compound; system; theory; remark; result
amorphous InGaZnO4 generated with a cooling rate of 3 K/ps; "H atom (neighbours Zn at 1.72 Å (which has 4 O), In at 1.96 Å (5 O); nearest O at 2.58 and 2.58 Å) at an O vacancy holding one H (charge +1; as H on metal; the missing O was bonded to 2 Ga and 1 Zn; nearest metals Ga at 1.8 Å, Ga at 2.0 Å, Zn at 2.7 Å, Zn at 2.9 Å and Zn at 3.2 Å)"; LAK on r2SCAN geometries; "such values missed their lab check, which had only other elements; a learned potential made the glass"; "²H quadrupole coupling constant C_Q 0.037 MHz; asymmetry parameter η of the electric field gradient tensor 0.62"
N in place of one Mo atom in the top plane of the stepped Mo(321) surface; N relaxes off the site; RPBE on rescaled rev-vdW-DF2 geometries; "the same calculation in rev-vdW-DF2 missed its lab check on pure metals; metastable, as the impurity lies lower away from the site"; "N-on-Mo defect formation energy E_f (chemical potentials: gas-phase NH3 − 3/2 H2 for N, elemental solid for Mo) -0.03 eV; ΔE_seg (this site minus the equivalent site at 4.0 Å depth) -2.75 eV"